DFT results

- In<sub>5</sub>CuTe<sub>8</sub> in C2, no. 5: DFT-r2SCAN (remark: no self-trapped carrier was found) energy gain upon hole self-trapping 0.00 eV
- Ir<sub>3</sub>Sr<sub>2</sub>O<sub>8</sub> in C2/m, no. 12, (100) slab: DFT-r2SCAN H<sub>2</sub>O adsorption energy (r2SCAN) -1.10 eV, NH<sub>3</sub> adsorption energy (r2SCAN) -0.94 eV, adsorption energy of H<sub>2</sub>O relative to that of NH<sub>3</sub> at the r²SCAN level -0.159 eV
- GaBi<sub>3</sub>O<sub>6</sub> in Cmc2<sub>1</sub>, no. 36: an optimally tuned hybrid with spin-orbit coupling calculated bandgap 3.23 eV
- SrCa3O4 in Pm-3m: DFT-r2SCAN cell volume per atom 14.7 Å^3/atom
- La<sub>5</sub>N<sub>4</sub> in Immm, no. 71, V<sub>N</sub><sup>×</sup> defect, N-rich: DFT-r2SCAN formation energy E<sub>f</sub> 3.27 eV
- TaTi<sub>4</sub>C<sub>5</sub> in I4/m, no. 87: DFT-r2SCAN surface energy of the most stable facet and termination in the C-rich limit 1.71 J/m2, work function Φ for the most stable facet and termination at the C-rich limit 4.08 eV
- Ta<sub>8</sub>Ba<sub>2</sub>O<sub>11</sub> in I4/mmm, no. 139: DFT-r2SCAN magnetization M 0.00 μB per atom
- Mg2SnGeN4 in Pmn21, interstitial O: r²SCAN, against HSE06's band edges donor ionization energy 1.55 eV, acceptor level above the VBM 2.32 eV, deepest defect energy level (above the VBM or below the CBM, whichever is closer) 1.18 eV